PET-OMat-S (machine-learned potential) run on Ru2NiCu (R3m, #160) finished: volume = 12.8 Å³/atom
rSCAN run on AuAlN2 (R3m, #160) finished: volume = 12.5 Å³/atom
r2SCAN+D3(BJ) run on berndtite (tin disulfide) (P-3m1, #164) finished: volume = 22.9 Å³/atom
MACE-MPA-0 (machine-learned potential) run on TaNb3C2N2 (Pmm2, #25) finished: volume = 11.1 Å³/atom
GGA-PBE run on Nb2WMo (Pmm2, #25), pressure: 8 GPa finished: volume = 16.3 Å³/atom
GFN1-xTB (tight binding) run on GeSi3 (P2_1/m, #11) finished: volume = 22.5 Å³/atom
PET-OMat-S (machine-learned potential) run on SnSi3C2Ge2 (Cmm2, #35), pressure: 7.5 GPa finished: volume = 15.6 Å³/atom
r2SCAN+rVV10 run on Sn3ZnO4 (P4mm) finished: volume = 17.0 Å³/atom
GGA-PBE run on Mn2HgS3 (Imm2), spins alternating (001) planes finished: volume = 22.8 Å³/atom
GGA-PBEsol run on MnFe2Al (I4/mmm, #139), (100) plane strained biaxially by +1% finished: volume = 11.1 Å³/atom
SevenNet-0+D3(BJ) (machine-learned potential) run on KLaZr2O6 (Amm2), at 4 GPa finished: volume = 14.1 Å³/atom
r²SCAN run on GeBi2Se2Te2 (I-4m2, #119) finished: volume = 30.1 Å³/atom
GGA-PBE run on InGaAl2N4 (P-42m, #111) finished: volume = 12.1 Å³/atom
GFN1-xTB (tight binding) run on V5HfCN5 (P3m1, #156) finished: volume = 8.8 Å³/atom
PBE+D3(BJ) run on TiW2NbS8 (P3m1, #156), (0001) plane strained biaxially by +1% finished: volume = 18.2 Å³/atom
LDA run on tin carbide (Imm2, #44) finished: volume = 17.3 Å³/atom
MACE-MPA-0 (machine-learned potential) run on RuRhCo8 (P3m1, #156), [11-20] axis strained uniaxially by +1% finished: volume = 11.8 Å³/atom
PET-OMAD-S (machine-learned potential) run on NbCoPb (F-43m), +3% biaxial strain in the (110) plane finished: volume = 18.4 Å³/atom
GGA-PBEsol run on MoGeSi (Pnma, #62) finished: volume = 14.8 Å³/atom
MACE-MPA-0+D3(BJ) (machine-learned potential) run on In5PAs2Sb2 (Imm2, #44), (001) plane strained biaxially by +1.5% finished: volume = 30.5 Å³/atom
GGA-PBE run on RuCoNiSi6 (Imm2, #44), (001) plane strained biaxially by -0.5% finished: volume = 13.7 Å³/atom
MACE-MPA-0 (machine-learned potential) run on ReMoO6 (Pmm2, #25), [010] axis strained uniaxially by -4.5% finished: volume = 14.1 Å³/atom
GGA-PBEsol run on ScGaAl2N4 (Cm, #8), pressure: 7.5 GPa finished: volume = 11.3 Å³/atom
GGA-PBE run on GeSi2O6 (C2, #5), [100] axis strained uniaxially by -2.4% finished: volume = 13.4 Å³/atom